When monoclinic SrHg<sub>3</sub>Ti<sub>4</sub>O<sub>12</sub> in C2/m is calculated with Meep, on r2SCAN with the gap of HSE06, the flat-lens zone efficiency η under 532 nm illumination is 57 %. When CaHg3Ti4O12 in Im-3 is calculated with Meep, on r2SCAN with the gap of HSE06, the flat-lens zone efficiency η under 532 nm illumination is 69 %. When monoclinic TiNbO<sub>3</sub>N in P2<sub>1</sub> is calculated with Meep, on r2SCAN with the gap of HSE06, the flat-lens zone efficiency η under 532 nm illumination is 79 %. When rutile TiO<sub>2</sub> in P4<sub>2</sub>/mnm is calculated with Meep, on r2SCAN with the gap of HSE06, the flat-lens zone efficiency η under 532 nm illumination is 65 %. When Li2BaTe2 in Pnma is calculated with Meep, on r2SCAN with the gap of HSE06, the flat-lens zone efficiency η under 532 nm illumination is 65 %.